DFT results

r2SCAN meta-GGA run on YScCF2 (P3m1), evaluated at temperature T = 300 K finished: cubic anharmonic force as a percentage of the harmonic force at classical thermal displacements = 14, percentage contribution of four-phonon processes to the scattering of heat-carrying phonons = 9, percentage contribution of tunneling to thermal conductivity = 7